With DFT-r2SCAN, we obtain for W2NbAl5 in I4/mmm, #139 (lattice fixed to that of Ti2NbAl5) a density of states within about 0.2 eV of the Fermi level of 0.535 states/eV per atom, a shear modulus (Hill average) of 65.76 GPa, a Young's modulus (Hill average) of 172.4 GPa, an elastic constant C11 of 195.0 GPa, an elastic constant C12 of 166.4 GPa and an elastic constant C13 of 101.6 GPa.